Calculated properties

Calculations on a Ge dangling bond (backed by two O and one Ge) near the interface of GeO2 on Ge(001) (model 2) (1.1 Å into the amorphous GeO2 from interface 1, total charge 0, reaction: Ge-H + H2O → Ge-OH + H2) with HSE06 + transition-state theory with a kT/h prefactor (remark: one path at one site in one model; an end point may not be fully relaxed; more than one step, with one saddle converged; not checked against measurements) yield a decadic logarithm of the forward rate constant in 1/s, corrected for zero-point energy, at 125 °C of -2.2 and a decadic logarithm of the forward rate constant in 1/s, corrected for zero-point energy, at 400 °C of 4.2.